Simulation summary

amorphous InGaZnO₄ (a-InGaZnO₄), O atom (bonded to 1 In, 1 Ga and 1 Zn; 3.83 Å from the defect) at an O vacancy (charge +2; the missing O was bonded to 2 Ga and 1 Zn; nearest metals Ga at 2.3 Å, Zn at 2.4 Å, Ga at 2.4 Å, Ga at 3.1 Å and In at 3.5 Å) / LAK on r2SCAN geometries (remark: such values missed their lab check; a learned potential made the glass) / ¹⁷O QCC (C_Q) 4.78 MHz
Ir(111)-(2×2) with 0.25 ML of O in fcc sites, C atom (bonded to H, 2 C and Hf; one of 5 alike) of intact adsorbed HfCp(NMe2)3, coverage 0.98 per nm² / RPBE ΔSCF on r2SCAN+rVV10 geometries (remark: not checked against measurements) / core-level C 1s binding-energy shift (relative to C bonded to H, 2 C and Hf in gaseous HfCp(NMe2)3, after adding the adsorbate-free surface's work function) 0.16 eV
the gas-phase dissociation SiH3(NSi2H6)⁻ → SiH3 + NSi2H6⁻ / ωB97M-V//ωB97X-D3(BJ) (remark: not checked against measurements; the ion is at best metastable) / dissociation energy at 0 K 0.98 eV
hexagonal tantalum mononitride (TaN) (P6̄m2), Siᵢ defect / optB86b-vdW on r2SCAN geometries (remark: not checked against measurements; it pushes an atom of N off its site) / heat of solution of Si from bulk silicon 8.63 eV
otherwise bare AlN(112̄0), reaction H* + H* → H2(g) (recombinative desorption) at two bonded surface atoms (Al-H and N-H), 1.07 nm² cell / transition-state theory on rev-vdW-DF2//r2SCAN+rVV10 (remark: r2SCAN+rVV10 missed its lab check on barriers) / log10 of the rate constant in s⁻¹ at 1100 °C 7.9 / log10 of the rate constant in s⁻¹ at 1350 °C 8.7 / log10 of the rate constant in s⁻¹ at 1600 °C 9.3
decomposition Ir(CH₂CHCH₂)₃* → Ir(CH₂CHCH₂)₂(CH₂CCH₂)* + H* over Si-terminated IrSi(011), indexed with b < a < c / rev-vdW-DF2 / carbon-hydrogen distance in the activated complex (bond being broken) 1.75 Å / absolute value of the transition-state imaginary frequency, frozen slab 423 cm^-1 / q_ads(TS), net Bader charge -0.50 e / ΔZPE‡ (forward) -0.18 eV
hydroxylated monoclinic HfO2(-111), with 2.3 terminal OH and 2.3 bridging OH per nm², band of the bend of OH bonded to Hf (one mode per cell) at the reacting site before the step O-H* + SiMe3Cl → O-SiMe3* + HCl, 1.3 nm² cell / PBEsol (remark: such values missed their lab check in r2SCAN+rVV10) / vibrational frequency in the harmonic approximation 685 cm^-1
fcc Cu(111) / 7 atomic planes of N-terminated WC-type TaN(0001) / fcc Cu(111) junction, listed from the bottom up, matched at 4:3:4 surface cells, strained by up to 0.4%, each crystal's close-packed rows turned from the last one's by 30° then 30°, the two leads twinned / LAK + Landauer transport (remark: the same calculation in r2SCAN missed its lab check on sharp joins of pure metals; an idealized interface) / area-normalized resistance 7.13 fΩ m² / average electron reflection coefficient 88.9 % / Landauer–Büttiker conductance per unit area 0.1245 ×10¹⁵ S/m²
tetragonal Pt₂CdZn (P4/mmm) / RPBE (remark: not checked against measurements) / squared Drude plasma frequency (ħω_p)² along a 40.0 eV² / squared Drude plasma frequency (ħω_p)² along c 56.8 eV²
aqueous conversion of [Ag(C6H5N3)(H2O)3]⁺ (roughly tetrahedral, singlet, ligand bound by 1 ring N, protonated at ring N) to [Ag(C6H5N3)(H2O)2]⁺ (T-shaped, singlet, ligand bound by 1 ring N, protonated at ring N), balanced by liquid water; ligand, in any protonation state: benzotriazole / ωB97M-V/SMD//B3LYP-D4 with no outer waters (remark: not checked against measurements; a structure keeps a stray imaginary mode) / standard Gibbs energy change (ΔG°, 25 °C) -19.9 kJ/mol
dissociation of cyclo[CH(SiCl₃)CHCHCHCH]* into cyclo[CH(SiCl₂)CHCHCHCH]* and Cl* on the Si-terminated (112) surface of tetragonal MoSi₂ / harmonic transition-state theory on optB88-vdW//rev-vdW-DF2 (remark: the same calculation in rev-vdW-DF2 missed its lab check on barriers; the surface itself rearranges) / 300 °C reverse rate constant per site at unit coverages, log10(k/s⁻¹) -7.1
reaction Ti(N(CH3)2)3(Cp)* → Ti(cyclo[CCHCHCHCH])(N(CH3)2)3* + H* on Si-terminated C54-TiSi2(111) / r2SCAN+rVV10//rev-vdW-DF2 (remark: the same calculation in rev-vdW-DF2 missed its lab check; the surface itself rearranges; no saddle, as the path falls straight to the products) / barrier along the proposed path, relative to the adsorbed reactant 1.15 eV / E_max(proposed path) − E(gas-phase reactant) -0.21 eV
rutile cell of 16 TiO₂ formula units with 1 Ti replaced with Al and 1 Li inserted interstitially, lowest arrangement found, stress-free, space group Cm, the ideal rutile cell's axes a ≤ b / PBEsol (remark: not checked against measurements; the rutile cell can't hold a distortion that may lower it; undoped rutile TiO2 comes out much too soft; includes local shifts around the defects) / site-averaged Ti polar displacement δa 0.004 Å / mean polar displacement Δ_Ti along b 0.001 Å / average polar displacement of Ti along c 0.000 Å / ionic polarisation (point-charge model, formal valences) 0.8 μC/cm²
dissociative electron capture by gaseous RuH₂Cl to give RuH₂⁻ and atomic chlorine / ωB97M-V//ωB97X-D3(BJ) (remark: not checked against measurements; a species has a lower, rearranged form) / thermochemical threshold Eth(0 K) 2.34 eV
gaseous PdI, name: palladium monoiodide / CCSD(T)//ωB97X-D3(BJ) (remark: not checked against measurements; includes a large, rough spin-orbit shift) / IE_v 8.68 eV / electron affinity E(optimized neutral) − E(optimized anion) 2.32 eV
bare (111)-oriented copper surface / RPBE on r2SCAN+rVV10 geometries / work function φ 4.61 eV
gas-phase dissociative ionization e⁻ + 4-ClC6H4NH2 → C6H5ClN (SMILES [NH]c1ccc(Cl)cc1) + H⁺ + 2 e⁻, parent molecule: 4-chloroaniline / B2GP-PLYP-D3(BJ)//ωB97X-D3(BJ) (remark: this method's mean absolute error is over its lab check's limit; spin-contaminated) / thermochemical threshold Eth(0 K) 17.56 eV
model of the native oxide film on cobalt, wurtzite CoO(0001) with bridging OH at a surface density of 5.7 nm⁻², reaction C6H6N* + H2O → aniline + OH* at a full inhibitor layer of aniline (bound by aniline + OH* → C6H6N* + H2O; 3.6 per nm²), 1.40 nm² cell, gas at 10 Pa / transition-state theory on r2SCAN+rVV10 (remark: this method missed its lab check on layers' densities and losses) / Arrhenius activation energy of the gaseous product's desorption step, 250 °C 0.85 eV / log10 of the attempt frequency for desorption of the volatile product in s⁻¹ at 250 °C 18.7 / log10 k in s⁻¹ for the product desorption step at 250 °C 10.5 / base-10 logarithm of the reactive sticking coefficient, 250 °C -1.2
initially bare Si(100), with buckled dimers (p(2×2)), then modified (added HF: 5.1 per nm²), recoil ejection of SiF2 from the surface, kick along the outward normal to the group SiF2 as a whole, which has 2 Si-Si bonds to the surface and whose Si lies 1.37 Å below the highest atom, 1.18 nm² cell at 0 K / r²SCAN / mean length of its Si-Si bonds to the surface (before the kick) 2.33 Å / mean Si-F bond length within the group (before the kick) 1.60 Å / net charge of the group from Bader analysis before the impulse -0.28 e
Ru (0001), bare, reaction Hf(NMe2)4 → Hf(NMe2)3* + NMe2* (Hf(NMe2)4 = tetrakis(dimethylamido)hafnium) at a full inhibitor layer of acetylacetone (enol) (bound by Hacac → C5H7O2* + ½ H2; 2.5 per nm²), less one molecule per cell,, 1.57 nm² cell, gas at 10 Pa / transition-state theory on rev-vdW-DF2//r2SCAN+rVV10 (remark: not checked against measurements; from a constrained structure, not a true saddle; the inhibitors move aside, over an unknown barrier; with estimated vibrations) / lg(k/s⁻¹) for the reaction starting from the adsorbed state, 250 °C -6.8
OH/NH-covered β-Si₃N₄(0001), with 6.0 OH nm⁻² and 6.0 NH nm⁻², reaction O-H* + Ru(EtCp)(dmpd) → O-Ru(dmpd)* + EtCpH (Ru(EtCp)(dmpd) = (2,4-dimethylpentadienyl)(ethylcyclopentadienyl)ruthenium), 1.50 nm² cell / optB88-vdW//r2SCAN+rVV10 (remark: not checked against measurements; the slab has a lower form) / reaction energy from the separated reactants to the adsorbed products -0.03 eV / overall energy change of reaction from isolated reactants to isolated products 1.28 eV / product desorption energy 1.31 eV
insertion reaction AlH(CH₃)₂ + SiF₂ → AlH(SiF₂CH₃)(CH₃) in the gas phase / r2SCAN-D4//ωB97X-D3(BJ) / ΔH of reaction at 298 K -147.2 kJ/mol
zinc-blende InAs (F-43m), Ca on In's site, charge -1, no free-carrier scattering, 1e20 defects/cm³ / HSE06 (partly with r2SCAN force constants) + T-matrix and Boltzmann transport (remark: the same calculation in r2SCAN missed its lab check on dopants that give free carriers) / average phonon-defect scattering rate at 0.5 THz due to the mass difference only 0.023 ns⁻¹ / average phonon-defect scattering rate at 1 THz due to the mass difference only 0.48 ns⁻¹ / average phonon-defect scattering rate at 1.5 THz due to the mass difference only 4.9 ns⁻¹ / average phonon-defect scattering rate at 2 THz due to the mass difference only 31 ns⁻¹
addition channel of the gas-phase MoO₂I₂ + H₂O reaction leading to MoO(OH)₂I₂ / ωB97X-D3(BJ) / Hirshfeld atomic charge q(Mo) in the product 0.81 e